Computed values

Calculations on gaseous Nb(NH2)5 (name: pentaamidoniobium) with PBE0-D3(BJ)//ωB97X-D3(BJ) (remark: not checked against measurements) yield a vertical ionization energy of 8.13 eV, an adiabatic ionization energy of 7.39 eV, an adiabatic electron affinity of 0.56 eV and an anion vertical detachment energy of 1.13 eV.
With PBE0-D3(BJ)//ωB97X-D3(BJ), we obtain for gaseous IrF(CO) (name: carbonylfluoroiridium) (remark: not checked against measurements) a vertical ionization energy of 10.14 eV, an adiabatic ionization energy of 9.74 eV, a vertical electron affinity of 2.80 eV, an adiabatic electron affinity of 2.96 eV and an anion vertical detachment energy of 3.10 eV.
With B2GP-PLYP-D3(BJ)//ωB97X-D3(BJ), we obtain for gaseous B(vinyl)2 (name: divinylboron) (remark: not checked against measurements; spin-contaminated) a vertical ionization energy of 6.20 eV, an adiabatic ionization energy of 6.13 eV, a vertical electron affinity of 0.24 eV and an adiabatic electron affinity of 0.52 eV.
Calculations on gaseous WBr3 (name: tungsten tribromide) with r2SCAN-D4//ωB97X-D3(BJ) (remark: not checked against measurements) yield a vertical ionization energy of 7.94 eV, a vertical electron affinity of 1.58 eV, an adiabatic electron affinity of 1.95 eV and an anion vertical detachment energy of 2.54 eV.
With r2SCAN-D4//ωB97X-D3(BJ), we obtain for gaseous SiCpCl (name: chloro(cyclopentadienyl)silicon) (remark: not checked against measurements) a vertical ionization energy of 8.70 eV, an adiabatic ionization energy of 7.85 eV, an adiabatic electron affinity (the anion is rearranged) of 0.66 eV and an anion vertical detachment energy (the anion is rearranged) of 1.43 eV.
With ωB97M-V//ωB97X-D3(BJ), we obtain for gaseous SiCl4(PMe3) (name: tetrachloro(trimethylphosphine)silicon) (remark: not checked against measurements) a vertical ionization energy of 9.44 eV, an adiabatic ionization energy (the cation is in loosely held pieces) of 7.59 eV, an adiabatic electron affinity of 0.67 eV and an anion vertical detachment energy of 1.93 eV.
Calculations on gaseous YCl (name: yttrium monochloride) with ωB97M-V//ωB97X-D3(BJ) (remark: not checked against measurements) yield a vertical ionization energy of 6.63 eV, an adiabatic ionization energy of 6.60 eV, a vertical electron affinity of 0.37 eV, an adiabatic electron affinity of 0.51 eV and an anion vertical detachment energy of 0.61 eV.
With r2SCAN-D4//ωB97X-D3(BJ), we obtain for gaseous SeH(NH2) (name: amidohydridoselenium) (remark: not checked against measurements) a vertical ionization energy of 9.24 eV, an adiabatic ionization energy of 8.25 eV, an adiabatic electron affinity (the anion is in loosely held pieces) of 0.31 eV and an anion vertical detachment energy (the anion is in loosely held pieces) of 2.51 eV.
With ωB97M-V//ωB97X-D3(BJ), we obtain for gaseous RuEt(CO) (name: carbonyl(ethyl)ruthenium) (remark: not checked against measurements) a vertical ionization energy of 7.26 eV.
With r2SCAN-D4//ωB97X-D3(BJ), we obtain for gaseous Si(OMe)2 (name: dimethoxosilicon) (remark: not checked against measurements) a vertical ionization energy of 8.90 eV and an adiabatic ionization energy of 8.27 eV.
Calculations on gaseous ScCl3(CO) (name: carbonyltrichloroscandium) with PBE0-D3(BJ)//ωB97X-D3(BJ) (remark: not checked against measurements) yield a vertical ionization energy of 10.87 eV, an adiabatic ionization energy of 10.43 eV, a vertical electron affinity of 1.32 eV, an adiabatic electron affinity of 2.08 eV and an anion vertical detachment energy of 2.76 eV.
Calculations on gaseous NHiPr (name: isopropylaminyl radical) with ωB97M-V//ωB97X-D3(BJ) (remark: not checked against measurements; spin-contaminated) yield a vertical ionization energy of 9.91 eV.